DFT results

At the r²SCAN+rVV10 level, PdNiGaAs (space group Pmn21) shows a density of states N(E) averaged over approximately E_F ± 0.2 eV of 0.298 states/eV per atom.
At the GGA-PBEsol level, AuCuSn₂ (101̄0) (space group P3̄m1, no. 164) (film 14.7 angstroms in thickness) shows a γ_surf of 0.82 J m-2.
According to GGA-PBEsol, In₂GaN₂As (010) (space group Imm2, no. 44) (film 3.7 angstroms in thickness) has a calculated E_gap of 0.00 eV.
According to GGA-PBEsol, β-silicon nitride (0001) (film 7.3 angstroms in thickness) has a calculated E_gap of 1.73 eV. Experiment gives bulk Si3N4 (amorphous) a band gap of 5.0 eV (298 K).
According to r²SCAN, a neutral vacancy on the vanadium sublattice in VMoN₂ (space group P6₃/mmc, no. 194) (32-atom supercell, elemental reference states) (remark: doubtful: it includes the strain energy of another functional's geometry) has an energy of formation of 4.56 eV.
At the GGA-PBE level, the (11-20) surface of TiNbCN (space group R3m) (7.7 Å film) shows a workfunction of 3.53 eV.
At the LAK level, a neutral Mg vacancy in wurtzite MgS (space group P63mc) (36-atom cell) shows a calculated maximum bandgap in the neighbourhood of the Fermi energy of 4.007 eV and a calculated electronic gap between occupied and empty levels of 0.000 eV.
According to r²SCAN, Ga₂AlSbAs₂ (space group P3m1, no. 156) has a calculated E_gap of 0.24 eV.
According to GGA-PBEsol, thortveitite-type cadmium pyroarsenate (110) (film 5.5 angstroms in thickness) (remark: doubtful: the cell's symmetry or starting geometry may have kept it from a lower structure) has a CBM depth below vacuum of 5.43 eV.
At the RPBE level, the (001) facet of osbornite (titanium nitride) (film 6.4 angstroms in thickness) shows a workfunction of 2.59 eV. As measured, TiN (Fm-3m) has a work function of 3.74 eV.
At the GGA-PBE level, BeCdSn₂P₄ (space group I4̄, no. 82) shows a polycrystalline longitudinal sound velocity of 5.137 km/s, a polycrystalline transverse sound velocity of 2.939 km/s and a Debye temperature derived from elastic moduli of 342.0 K.
According to PET-OMat-S (machine-learned potential), a neutral vacancy on the Zr sublattice in ordered Hf₀.₅Zr₀.₅SiO₄ (space group I4̄, no. 82) (60-atom supercell, elemental reference states) has an energy of formation of 15.88 eV.